Within DFT (r2SCAN), an O atom (bonded to 2 Ga and 2 Zn; 3.90 Å from the defect) at an O vacancy holding one H (charge -1; as H on metal; the missing O was bonded to 2 Ga and 1 Zn; nearest metals Zn at 1.6 Å, Ga at 1.8 Å, Ga at 1.9 Å, Zn at 3.2 Å and In at 3.3 Å) in InGaZnO4 (amorphous) (remark: such values missed their lab check; a learned potential made the glass; it may ionize in a larger cell; metals trap two of the electrons, and in HSE06 such forms are almost never as stable as charge +1) is found to have a quadrupole coupling C_Q of ¹⁷O of -1.57 MHz and a field-gradient asymmetry η of 0.63.

Within LAK on r²SCAN geometries, an O atom (bonded to 1 In, 2 Ga and 1 Zn; 2.86 Å from the defect) at interstitial H (charge -1; as a hydroxyl; nearest metals Ga at 2.5 Å, Ga at 2.6 Å, Zn at 2.6 Å, In at 2.8 Å and Ga at 2.8 Å) in amorphous indium gallium zinc oxide with an atomic ratio of In:Ga:Zn = 1:2:1 (remark: such values missed their lab check; a learned potential made the glass; it may ionize in a larger cell; metals trap two of the electrons, and in HSE06 such forms are almost never as stable as charge +1) is found to have a quadrupole coupling C_Q of ¹⁷O of 1.56 MHz.

Within DFT (r2SCAN), an O atom (of a hydroxyl; neighbours Zn at 2.10 Å (which has 4 O), In at 2.25 Å (6 O), In at 2.32 Å (6 O); H at 0.973 Å; 0.97 Å from the defect) at interstitial H (charge +1; as a hydroxyl; nearest metals Zn at 2.3 Å, Zn at 2.5 Å, In at 2.5 Å, In at 2.7 Å and In at 2.9 Å) in amorphous indium gallium zinc oxide with an atomic ratio of In:Ga:Zn = 5:1:6 (remark: such values missed their lab check; a learned potential made the glass) is found to have a quadrupole coupling C_Q of ¹⁷O of -6.38 MHz and a field-gradient asymmetry η of 0.32.

Within DFT (r2SCAN), an O atom (bonded to 1 In and 3 Zn; 2.84 Å from the defect) at an O vacancy holding one H (charge -1; as H on metal; the missing O was bonded to 1 In, 1 Ga and 1 Zn; nearest metals Ga at 1.4 Å, In at 1.8 Å, Zn at 2.2 Å, In at 3.2 Å and Zn at 3.3 Å) in amorphous indium gallium zinc oxide with an atomic ratio of In:Ga:Zn = 4:2:3 (remark: such values missed their lab check; a learned potential made the glass; it may ionize in a larger cell; metals trap two of the electrons, and in HSE06 such forms are almost never as stable as charge +1) is found to have a quadrupole coupling C_Q of ¹⁷O of -1.46 MHz and a field-gradient asymmetry η of 0.78.

Within DFT (r2SCAN), an O atom (bonded to 3 In and 1 Zn; 3.92 Å from the defect) at an O vacancy holding one H (charge -1; as H on metal; the missing O was bonded to 3 In; nearest metals In at 2.0 Å, In at 2.0 Å, In at 2.2 Å, In at 3.3 Å and In at 3.8 Å) in a-InZnO (In:Zn = 2:1) (remark: such values missed their lab check; a learned potential made the glass; the structure isn't a minimum in HSE06; it may ionize in a larger cell; metals trap two of the electrons, and in HSE06 such forms are almost never as stable as charge +1; includes a lasting rearrangement of the glass) is found to have a quadrupole coupling C_Q of ¹⁷O of -3.17 MHz and a field-gradient asymmetry η of 0.49.

An O atom (bonded to 3 In and 1 Zn; 3.60 Å from the defect) at interstitial H (charge +1; as a hydroxyl; nearest metals In at 2.5 Å, In at 2.6 Å, In at 2.7 Å, In at 2.9 Å and In at 3.1 Å) in amorphous In-Ga-Zn oxide (In:Ga:Zn = 10:1:1) was studied in HSE06 on r²SCAN geometries (remark: such values missed their lab check; a learned potential made the glass; includes a lasting rearrangement of the glass), where its quadrupole coupling C_Q of ¹⁷O equals 2.21 MHz.